At the PBE level, LiBiO₃ in R3c (remark: doubtful: it includes the strain energy of another functional's geometry) shows an E_f of -1.14 eV per atom.
At the r2SCAN level, PbSrHfSnO₆ in Pmmm shows an E_f of -2.60 eV per atom.
According to MS2, VO2 in I4/mmm (remark: doubtful: it includes the strain energy of another functional's geometry) has an E_f of -2.55 eV per atom. In experiments on VO2 (P21/c), the formation enthalpy is -172 kcal/mol (298 K).
At the PBE level, SrHfPt₂ in Amm2 (remark: doubtful: it includes the strain energy of another functional's geometry) shows an E_f of -0.66 eV per atom.
At the PBE+U level, Li₄BiCo₃O₈ in C2/m shows an E_f of -1.68 eV per atom.
At the PET-OMat-S (machine-learned potential) level, AuAlNI in R3m (remark: doubtful: it includes the strain energy of another functional's geometry) shows an E_f of -0.23 eV per atom.
At the PET-OMat-S (machine-learned potential) level, Li3Sb in Pm-3m shows an E_f of -0.46 eV per atom.
According to PBE, Nb₃AsP₂ in Cm (Cm ordering, 50% unlike pairs) has an E_f of -0.91 eV per atom.
At the PBE level, MgPb2Zn5Te8 in P3m1 shows an E_f of -0.42 eV per atom.
According to PBEsol, Ga₄AlSb₅ in I4̄ has an E_f of -0.12 eV per atom.
According to PBE+D3(BJ), InSbTe₃ in C2/m has an E_f of -0.12 eV per atom.
At the LDA level, HfVO₄ in I4̄m2 (initialized in the F₂₂₂ phase) shows an E_f of -3.29 eV per atom.
At the PBE level, LiVO₂ in R3m (remark: doubtful) shows an E_f of -2.18 eV per atom.
At the PBEsol+D3 level, ZnGa2S4 in I-42m (remark: doubtful: it includes the strain energy of another functional's geometry) shows an E_f of -0.95 eV per atom.
According to r2SCAN, fluorite HfO₂ has an E_f of -3.85 eV per atom. Measurements on HfO2 (phase not stated) find a formation enthalpy of -271.5 kcal/mol (298 K).
At the PBEsol level, CdCuV2O7 in C2 (remark: doubtful: the run may have ended in a false, metastable or unconverged electronic or spin state) shows an E_f of -1.88 eV per atom.
According to PET-MAD-S 1.6 (machine-learned potential), Sn₂Sb₂Te₅ in P1̄ (P1̄ ordering, 39% unlike pairs) has an E_f of -0.17 eV per atom.
At the r²SCAN+rVV10 level, GaBNP in Pmm2 shows an E_f of 0.40 eV per atom.
According to PBEsol, In₂GaScP₄ in P3m1 has an E_f of -0.39 eV per atom.
At the WC level, MgZnO₂ in R3̄m shows an E_f of -2.08 eV per atom.
At the SCAN level, HfTiSi₂ in Pmmm (remark: doubtful: it includes the strain energy of another functional's geometry) shows an E_f of -0.47 eV per atom.
According to PBEsol, BeAu₄O₆ in R3̄m (remark: doubtful: it includes the strain energy of another functional's geometry) has an E_f of -0.36 eV per atom.
According to r2SCAN, ZrNb3C2N2 in P-3m1 (P-3m1 order with 25% unlike pairs) has an E_f of -1.10 eV per atom.
At the rev-vdW-DF2 level, PbSi3C2Ge2 in P3m1 shows an E_f of 0.21 eV per atom.